| Crystal | System | Method | Length of the breaking O-H bond in the transition state [Å] | Absolute value of the transition-state imaginary frequency, frozen slab [cm-1] | q_ads(TS), net Bader charge [e] | ZPE correction to Ea,fwd [eV] |
|---|---|---|---|---|---|---|
| transfer of one hydrogen atom from HCOOH* to the surface, leaving HCOO*, on Ir(211) initially covered with 1.6 EtCp groups/nm² | 1.82 nm² cell | rev-vdW-DF2 | 1.29 | 768 | -0.24 | -0.17 |